Calculated properties

According to r²SCAN+rVV10, a shorted capacitor of polar (Pca21) Hf0.5Zr0.5O2 (111) between Ru(0001) electrodes (6 cation planes thick, ordered alloy, hcp Ru strained to fit the film, abrupt single-domain model, polarization counted from cubic fluorite, with In in place of all the outermost cations and 1/2 O removed for each outermost cation at its top interface, at the top electrode) (remark: this method missed its lab check; includes any change in the interface's bonding) has a change in the electron barrier on polarization switching (pointing away from the electrode minus toward it) of -0.23 eV and an effective screening length of -0.030 Å.
At the LDA on r²SCAN+rVV10 geometries level, a ferroelectric o-phase (Pca21) Hf0.5Zr0.5O2 (001) layer between two grounded Ag (110) contacts (single-domain ordered-alloy film of 8 cation layers, abrupt interfaces, fcc-Ag coherently strained to the film, cubic fluorite as the polarization reference) (remark: the same calculation in r2SCAN+rVV10 missed its lab check; the electrode is strained by up to 6.8%; an electrode reconstructed; includes any change in the interface's bonding) shows a change in the electron barrier on polarization switching (pointing away from the electrode minus toward it) of 0.51 eV.
At the PBEsol with a finer k-mesh on r²SCAN+rVV10 geometries level, the short-circuited TiN(111)/wz-Al0.67Sc0.33N(0001)/TiN(111) heterostructure with each electrode terminated by its Ti plane (8 cation planes thick, ordered alloy with zigzag chains of the rarer cation, rock-salt TiN strained to fit the film, single domain, with In in place of all the outermost cations at its top interface, at the bottom electrode) (remark: the same calculation in r2SCAN+rVV10 missed its lab check; the electrode is strained by up to 5.6%; an interface reacted; includes any change in the interface's bonding) shows a change in the electron barrier on polarization switching (pointing away from the electrode minus toward it) of -1.04 eV.
At the RPBE on r²SCAN+rVV10 geometries level, the Pt(111)/Pca2_1-Hf0.5Zr0.5O2(111)/Pt(111) junction in short circuit (6 cation planes thick, ordered alloy, fcc Pt strained to fit the film, abrupt single-domain model, polarization counted from cubic fluorite, with W in place of all the outermost cations and 1 O added for each outermost cation at its top interface, at the top electrode) (remark: the same calculation in r2SCAN+rVV10 missed its lab check; an electrode reconstructed; sensitive to spin; includes any change in the interface's bonding) shows a change in the electron barrier on polarization switching (pointing away from the electrode minus toward it) of 0.34 eV.
At the RPBE on r²SCAN+rVV10 geometries level, a tetragonal P4mm PbZr0.5Ti0.5O3(001) slab between two Ir-terminated IrAl(001) contacts held at the same potential (17 cation planes thick, ending in PbO, ordered alloy, CsCl-type IrAl strained to fit the film, abrupt single-domain model) (remark: the same calculation in r2SCAN+rVV10 missed its lab check; the electrode is strained by up to 5.7%; includes any change in the interface's bonding) shows a change in the electron barrier on polarization switching (pointing away from the electrode minus toward it) of -0.07 eV.
According to PBEsol on r²SCAN+rVV10 geometries, a shorted wurtzite-Al0.67Sc0.33N (0001) capacitor with Mo(110) as the lower and Al(111) as the upper electrode (8 cation planes thick, ordered alloy with zigzag chains of the rarer cation, bcc Mo and fcc Al strained to fit the film, abrupt single-domain model, at the top electrode) (remark: the same calculation in r2SCAN+rVV10 missed its lab check; an electrode reconstructed; includes any change in the interface's bonding) has a change in the electron barrier on polarization switching (pointing away from the electrode minus toward it) of -0.05 eV.
According to PBEsol with a finer k-mesh on r²SCAN+rVV10 geometries, a shorted capacitor of polar (Pca21) Hf0.5Zr0.5O2 (001) between Cr(110) electrodes (8 cation planes thick, ordered alloy, bcc Cr strained to fit the film, abrupt single-domain model, polarization counted from cubic fluorite) (remark: the same calculation in r2SCAN+rVV10 missed its lab check; the electrode is strained by up to 5.4%; includes any change in the interface's bonding) has a change in the electron barrier on polarization switching (pointing away from the electrode minus toward it) of -0.29 eV.
At the LDA on r²SCAN+rVV10 geometries level, a shorted capacitor of tetragonal (P4mm) KNbO3 (001) between Ru-ended RuAl(001) electrodes (16 cation planes thick, ending in NbO2 below and KO above, CsCl-type RuAl strained to fit the film, abrupt single-domain model, at the top electrode) (remark: the same calculation in r2SCAN+rVV10 missed its lab check; the electrode is strained by up to 5.8%; sensitive to the k-mesh; carriers spilled into the film in r2SCAN+rVV10, so barriers and fields reflect a pinned band edge, not the interface; includes any change in the interface's bonding) shows a change in the electron barrier on polarization switching (pointing away from the electrode minus toward it) of 0.36 eV.
According to spin-polarized r²SCAN+rVV10 on geometries relaxed without spin, an orthorhombic (Pca2_1) Hf0.5Zr0.5O2(001) ferroelectric capacitor with O-terminated RuO2(100) electrodes at zero bias (8 cation planes thick, ordered alloy, rutile RuO2 strained to fit the film, abrupt single-domain model, polarization counted from cubic fluorite, with 1/2 N added for each outermost cation at its top interface, at the bottom electrode) (remark: the same calculation in r2SCAN+rVV10 missed its lab check; sensitive to spin; includes any change in the interface's bonding) has a change in the electron barrier on polarization switching (pointing away from the electrode minus toward it) of 1.82 eV.
At the LDA on r²SCAN+rVV10 geometries level, a shorted capacitor of wurtzite GaN (0001) between RuO2-ended SrRuO3(001) electrodes (8 cation planes thick, cubic perovskite SrRuO3 strained to fit the film, single domain) (remark: the same calculation in r2SCAN+rVV10 missed its lab check; an electrode reconstructed; an interface reacted; a band edge may be pinned at the Fermi level; includes any change in the interface's bonding) shows a change in the electron barrier on polarization switching (pointing away from the electrode minus toward it) of 1.09 eV.
According to r²SCAN+rVV10, a ferroelectric o-phase (Pca21) ZrO2 (111) layer between two grounded Ru (0001) contacts (6 cation planes thick, hcp Ru strained to fit the film, abrupt single-domain model, polarization counted from cubic fluorite, with 1/2 H added for each outermost cation at its top interface, at the bottom electrode) (remark: this method missed its lab check; includes any change in the interface's bonding) has a change in the electron barrier on polarization switching (pointing away from the electrode minus toward it) of -0.23 eV and an effective screening length of -0.029 Å.
According to LDA on r²SCAN+rVV10 geometries, a ferroelectric o-phase (Pca21) Hf0.5Zr0.5O2 (001) layer between two grounded Mo (110) contacts (8 cation planes thick, ordered alloy, bcc Mo strained to fit the film, abrupt single-domain model, polarization counted from cubic fluorite, with Mo in place of all the outermost cations and 1 O added for each outermost cation at its top interface, at the top electrode) (remark: the same calculation in r2SCAN+rVV10 missed its lab check; sensitive to spin; includes any change in the interface's bonding) has a change in the electron barrier on polarization switching (pointing away from the electrode minus toward it) of 0.36 eV.
According to RPBE on r²SCAN+rVV10 geometries, a shorted capacitor of wurtzite Al0.67Sc0.33N (0001) between Mo(110) electrodes (8 cation planes thick, ordered alloy with zigzag chains of the rarer cation, bcc Mo strained to fit the film, abrupt single-domain model, with 1/3 N removed and 1/3 O added for each outermost cation at its top interface, at the bottom electrode) (remark: the same calculation in r2SCAN+rVV10 missed its lab check; includes any change in the interface's bonding) has a change in the electron barrier on polarization switching (pointing away from the electrode minus toward it) of -0.40 eV.
According to PBEsol with a finer k-mesh on r²SCAN+rVV10 geometries, an orthorhombic (Pca2_1) ZrO2(001) ferroelectric capacitor with Ti-terminated TiN(111) electrodes at zero bias (8 cation planes thick, rock-salt TiN strained to fit the film, abrupt single-domain model, polarization counted from cubic fluorite, with 1 O added for each outermost cation at its top interface, at the bottom electrode) (remark: the same calculation in r2SCAN+rVV10 missed its lab check; includes any change in the interface's bonding) has a change in the electron barrier on polarization switching (pointing away from the electrode minus toward it) of 0.30 eV.
According to r²SCAN+rVV10, a w-Ga0.67Sc0.33N(0001) parallel-plate capacitor (CoAl(110) plates, shorted, V = 0) (8-cation-layer monodomain film, minority cations ordered in zigzag chains, sharp interfaces, CsCl-structure CoAl electrodes strained to the film lattice) (remark: this method missed its lab check; the electrode is strained by up to 6.6%; includes any change in the interface's bonding) has a change in the electron barrier on polarization switching (pointing away from the electrode minus toward it) of -0.80 eV and an effective screening length of -0.029 Å.
At the LDA on r²SCAN+rVV10 geometries level, a ferroelectric o-phase (Pca21) Hf0.5Zr0.5O2 (111) layer between two grounded Re (0001) contacts (cation-ordered monodomain film of 6 cation layers, hcp Re electrodes strained to the film lattice, sharp interfaces, P relative to cubic fluorite) (remark: the same calculation in r2SCAN+rVV10 missed its lab check; includes any change in the interface's bonding) shows a change in the electron barrier on polarization switching (pointing away from the electrode minus toward it) of -0.14 eV.
At the PBEsol with a finer k-mesh on r²SCAN+rVV10 geometries level, a ferroelectric o-phase (Pca21) ZrO2 (001) layer between two grounded Mo (110) contacts (8 cation planes thick, bcc Mo strained to fit the film, abrupt single-domain model, polarization counted from cubic fluorite, with 1/2 O added for each outermost cation at its top interface, at the bottom electrode) (remark: the same calculation in r2SCAN+rVV10 missed its lab check; includes any change in the interface's bonding) shows a change in the electron barrier on polarization switching (pointing away from the electrode minus toward it) of -0.07 eV.
At the LDA on r²SCAN+rVV10 geometries level, a ferroelectric o-phase (Pca21) Hf0.5Zr0.5O2 (001) layer between two grounded W (110) contacts (8 cation planes thick, ordered alloy, bcc W strained to fit the film, abrupt single-domain model, polarization counted from cubic fluorite, with Pt in place of the metal of the electrode's first plane at its top interface, at the top electrode) (remark: the same calculation in r2SCAN+rVV10 missed its lab check; an electrode reconstructed; includes any change in the interface's bonding) shows a change in the electron barrier on polarization switching (pointing away from the electrode minus toward it) of -0.81 eV.
According to LDA on r²SCAN+rVV10 geometries, a shorted capacitor of wurtzite Al0.86Sc0.14N (0001) between Mo-ended MoN(0001) electrodes (8 cation planes thick, ordered alloy with zigzag chains of the rarer cation, NiAs-type MoN strained to fit the film, abrupt single-domain model) (remark: the same calculation in r2SCAN+rVV10 missed its lab check; includes any change in the interface's bonding) has a change in the electron barrier on polarization switching (pointing away from the electrode minus toward it) of -0.55 eV.
At the RPBE on r²SCAN+rVV10 geometries level, a short-circuited Cr(001)/PbTiO3(001)/Cr(001) capacitor with a tetragonal P4mm film (16 cation planes thick, ending in TiO2 below and PbO above, bcc Cr strained to fit the film, abrupt single-domain model, at the bottom electrode) (remark: the same calculation in r2SCAN+rVV10 missed its lab check; carriers spilled into the film in r2SCAN+rVV10, so barriers and fields reflect a pinned band edge, not the interface; sensitive to the k-mesh; includes any change in the interface's bonding) shows a change in the electron barrier on polarization switching (pointing away from the electrode minus toward it) of 0.47 eV.
According to LDA on r²SCAN+rVV10 geometries, a polar o-phase (Pca21) Hf0.5Zr0.5O2 (001) layer between two grounded Si-terminated CoSi2 (001) contacts (8 cation planes across the film, ordered alloy configuration, misfit taken up by straining the fluorite-type CoSi2, abrupt single-domain approximation, P measured from cubic fluorite) (remark: the same calculation in r2SCAN+rVV10 missed its lab check; the electrode is strained by up to 5.1%; includes any change in the interface's bonding) has a change in the electron barrier on polarization switching (pointing away from the electrode minus toward it) of 0.00 eV.
At the PBEsol with a finer k-mesh on r²SCAN+rVV10 geometries level, an orthorhombic (Pca2_1) Hf0.5Zr0.5O2(001) ferroelectric capacitor with N-terminated TiN(111) electrodes at zero bias (thickness: 8 cation planes, alloy: ordered, electrodes: TiN (B1) strained to the film, model: abrupt single-domain, P reference: cubic fluorite) (remark: the same calculation in r2SCAN+rVV10 missed its lab check; an electrode reconstructed; includes any change in the interface's bonding) shows a change in the electron barrier on polarization switching (pointing away from the electrode minus toward it) of -1.45 eV.
According to PBEsol with a finer k-mesh on r²SCAN+rVV10 geometries, a shorted capacitor of wurtzite Al0.67Sc0.33N (0001) between Au(001) electrodes (8 cation planes thick, ordered alloy with zigzag chains of the rarer cation, fcc Au strained to fit the film, abrupt single-domain model) (remark: the same calculation in r2SCAN+rVV10 missed its lab check; includes any change in the interface's bonding) has a change in the electron barrier on polarization switching (pointing away from the electrode minus toward it) of 0.55 eV.
According to LDA on r²SCAN+rVV10 geometries, an orthorhombic (Pca2_1) Hf0.5Zr0.5O2(001) ferroelectric capacitor with Mo-terminated MoN(0001) electrodes at zero bias (monodomain ordered-alloy ferroelectric 8 cation layers thick, NiAs-type MoN constrained to its in-plane lattice, abrupt interfaces, polarization with respect to Fm-3m fluorite) (remark: the same calculation in r2SCAN+rVV10 missed its lab check; the electrode is strained by up to 8.1%; includes any change in the interface's bonding) has a change in the electron barrier on polarization switching (pointing away from the electrode minus toward it) of -0.91 eV.